[harmonic transition-state theory on rev-vdW-DF2] surface reaction CHCCHCHCC_ads → CCHCHCC_ads + CH_ads over Ru(10-11) (remark: this method missed its lab check on barriers): 200 °C forward rate constant, log10(k/s⁻¹) = 3.7, 300 °C forward rate constant, log10(k/s⁻¹) = 5.5, 400 °C forward rate constant, log10(k/s⁻¹) = 6.8, log10 of the reverse reaction rate per site in s⁻¹ at unit coverages and 300 °C = 0.0